Calculated properties

According to DFT (r2SCAN), an O atom (bonded to 1 Ga and 2 Zn; 3.17 Å from the defect) at an O vacancy with one H 2.2 Å away (charge -1; as H on metal; the missing O was bonded to 1 In, 1 Ga and 1 Zn; the metals nearest to the vacant site are In at 1.6 Å, Ga at 1.7 Å, Zn at 2.5 Å, Zn at 2.7 Å and Ga at 3.7 Å) in amorphous InGaZnO4 (remark: not checked against measurements; a learned potential made the glass; metals trap two of the electrons, and in HSE06 such forms are almost never as stable as charge +1; without the cell's charged background, about 0.2 eV higher per unit of positive charge; with the core hole its sign may differ) has a ΔEB(O 1s, initial state) with respect to the pristine-film O average of -0.35 eV and an O 1s binding energy shift in the initial-state approximation, relative to the same atom without the defect of 0.10 eV. According to DFT (r2SCAN), an O atom (bonded to 2 In, 1 Ga and 1 Zn; 3.07 Å from the defect) at an O vacancy (charge 0; the missing O was bonded to 1 In, 1 Ga and 1 Zn; nearest metals Zn at 2.1 Å, In at 2.3 Å, Ga at 2.5 Å, Ga at 2.6 Å and Zn at 3.2 Å) in amorphous InGaZnO_x (In/Ga/Zn molar ratio 3/2/1) (remark: not checked against measurements; a learned potential made the glass; with the core hole its sign may differ) has a ΔEB(O 1s, initial state) with respect to the pristine-film O average of 0.06 eV and an O 1s binding energy shift in the initial-state approximation, relative to the same atom without the defect of 0.09 eV. According to DFT (r2SCAN), an O atom (bonded to 4 Zn; 2.97 Å from the defect) at an O vacancy (charge +2; the missing O was bonded to 1 Ga and 2 Zn; nearest metals Ga at 1.8 Å, Zn at 2.1 Å, Zn at 2.5 Å, Zn at 3.2 Å and Zn at 3.6 Å) in amorphous gallium-zinc oxide (1:5 Ga:Zn) (remark: not checked against measurements; a learned potential made the glass; without the cell's charged background, about 0.2 eV higher per unit of positive charge; with the core hole its sign may differ) has a ΔEB(O 1s, initial state) with respect to the pristine-film O average of 0.24 eV and an O 1s binding energy shift in the initial-state approximation, relative to the same atom without the defect of 0.50 eV. According to DFT (r2SCAN), an O atom (bonded to 3 Ga; 3.92 Å from the defect) at interstitial H (charge +1; as a hydroxyl; nearest metals Ga at 2.4 Å, Ga at 2.5 Å, Ga at 2.6 Å, Ga at 2.8 Å and Ga at 3.1 Å) in amorphous indium-gallium oxide (1:5 In:Ga) (remark: not checked against measurements; a learned potential made the glass; includes a lasting rearrangement of the glass; without the cell's charged background, about 0.2 eV higher per unit of positive charge; with the core hole its sign may differ) has a ΔEB(O 1s, initial state) with respect to the pristine-film O average of 0.03 eV and an O 1s binding energy shift in the initial-state approximation, relative to the same atom without the defect of -0.02 eV. At the DFT (r2SCAN) level, an O atom (bonded to 2 In and 1 Ga; to 2 In and 2 Ga without the defect; 2.88 Å from the defect) at an O vacancy (charge +2; the missing O was bonded to 3 In and 1 Ga; nearest metals Ga at 2.3 Å, In at 2.3 Å, In at 2.4 Å, In at 2.7 Å and Ga at 2.9 Å) in amorphous In-Ga oxide (In:Ga = 1:2) (remark: not checked against measurements; a learned potential made the glass; without the cell's charged background, about 0.2 eV higher per unit of positive charge; with the core hole its sign may differ) shows a ΔEB(O 1s, initial state) with respect to the pristine-film O average of -0.27 eV and an O 1s binding energy shift in the initial-state approximation, relative to the same atom without the defect of 0.04 eV. According to DFT (r2SCAN), an O atom (bonded to 1 In, 1 Ga and 1 Zn; 2.27 Å from the defect) at an O vacancy with one H 2.2 Å away (charge -1; as H on metal; the missing O was bonded to 1 In and 2 Ga; the metals nearest to the vacant site are Ga at 1.0 Å, Ga at 1.8 Å, In at 2.7 Å, In at 3.0 Å and Zn at 3.4 Å) in amorphous In-Ga-Zn oxide (In:Ga:Zn = 2:1:1) (remark: not checked against measurements; a learned potential made the glass; metals trap two of the electrons, and in HSE06 such forms are almost never as stable as charge +1; without the cell's charged background, about 0.2 eV higher per unit of positive charge; with the core hole its sign may differ) has a ΔEB(O 1s, initial state) with respect to the pristine-film O average of -0.01 eV and an O 1s binding energy shift in the initial-state approximation, relative to the same atom without the defect of 0.44 eV. At the DFT (r2SCAN) level, an O atom (bonded to 1 In and 3 Zn; 3.79 Å from the defect) at interstitial H (charge +1; as a hydroxyl; nearest metals Zn at 2.3 Å, Zn at 2.5 Å, Zn at 2.5 Å, In at 2.6 Å and Zn at 2.7 Å) in amorphous indium-zinc oxide (1:2 In:Zn) (remark: not checked against measurements; a learned potential made the glass; without the cell's charged background, about 0.2 eV higher per unit of positive charge; with the core hole its sign may differ) shows a ΔEB(O 1s, initial state) with respect to the pristine-film O average of -0.10 eV and an O 1s binding energy shift in the initial-state approximation, relative to the same atom without the defect of 0.15 eV. At the DFT (r2SCAN) level, an O atom (bonded to 3 In; 3.75 Å from the defect) at interstitial H (charge -1; as a hydroxyl; nearest metals In at 2.3 Å, In at 2.4 Å, In at 2.7 Å, In at 2.9 Å and In at 2.9 Å) in amorphous indium-gallium oxide (3:1 In:Ga) (remark: not checked against measurements; a learned potential made the glass; metals trap two of the electrons, and in HSE06 such forms are almost never as stable as charge +1; without the cell's charged background, about 0.2 eV higher per unit of positive charge; with the core hole its sign may differ) shows a ΔEB(O 1s, initial state) with respect to the pristine-film O average of -0.06 eV and an O 1s binding energy shift in the initial-state approximation, relative to the same atom without the defect of 0.01 eV. According to DFT (r2SCAN), an O atom (neighbours Ga at 2.03 Å (which has 5 O), Ga at 2.04 Å (5 O), In at 2.18 Å (5 O), In at 2.37 Å (6 O); 2.42 Å from the defect) at interstitial H (charge -1; as H on metal; nearest metals Ga at 1.7 Å, In at 2.2 Å, In at 2.8 Å, Ga at 2.9 Å and Ga at 3.1 Å) in amorphous indium-gallium oxide (2:1 In:Ga) (remark: not checked against measurements; a learned potential made the glass; the structure isn't a minimum in HSE06; usually not the lowest form at this charge; without the cell's charged background, about 0.2 eV higher per unit of positive charge; with the core hole its sign may differ) has a ΔEB(O 1s, initial state) with respect to the pristine-film O average of 0.01 eV and an O 1s binding energy shift in the initial-state approximation, relative to the same atom without the defect of 0.48 eV. At the DFT (r2SCAN) level, an O atom (bonded to 2 Ga and 2 Zn; 2.76 Å from the defect) at an O vacancy (charge +2; the missing O was bonded to 2 Ga and 1 Zn; nearest metals Ga at 1.7 Å, Ga at 2.0 Å, Zn at 2.3 Å, Ga at 2.6 Å and Ga at 2.7 Å) in amorphous Ga-Zn oxide (Ga:Zn = 1:1) (remark: not checked against measurements; a learned potential made the glass; without the cell's charged background, about 0.2 eV higher per unit of positive charge; with the core hole its sign may differ) shows a ΔEB(O 1s, initial state) with respect to the pristine-film O average of 1.28 eV and an O 1s binding energy shift in the initial-state approximation, relative to the same atom without the defect of 0.22 eV. According to DFT (r2SCAN), an O atom (bonded to 2 In and 1 Zn; to 3 In and 1 Zn without the defect; 1.62 Å from the defect) at interstitial H (charge +1; as a hydroxyl; nearest metals In at 2.5 Å, In at 2.6 Å, Zn at 2.6 Å, In at 2.7 Å and Zn at 2.7 Å) in amorphous InGaZnO_x (In/Ga/Zn molar ratio 5/1/3) (remark: not checked against measurements; a learned potential made the glass; without the cell's charged background, about 0.2 eV higher per unit of positive charge; with the core hole its sign may differ) has a ΔEB(O 1s, initial state) with respect to the pristine-film O average of -0.19 eV and an O 1s binding energy shift in the initial-state approximation, relative to the same atom without the defect of 0.19 eV. At the DFT (r2SCAN) level, an O atom (bonded to 2 In and 1 Zn; 2.63 Å from the defect) at interstitial H (charge -1; as a hydroxyl; nearest metals Zn at 2.5 Å, Zn at 2.6 Å, Ga at 2.7 Å, In at 2.7 Å and In at 2.8 Å) in amorphous InGaZnO_x (In/Ga/Zn molar ratio 5/1/6) (remark: not checked against measurements; a learned potential made the glass; it may ionize in a larger cell; metals trap two of the electrons, and in HSE06 such forms are almost never as stable as charge +1; includes a lasting rearrangement of the glass; without the cell's charged background, about 0.2 eV higher per unit of positive charge; with the core hole its sign may differ) shows a ΔEB(O 1s, initial state) with respect to the pristine-film O average of 0.00 eV and an O 1s binding energy shift in the initial-state approximation, relative to the same atom without the defect of 0.16 eV.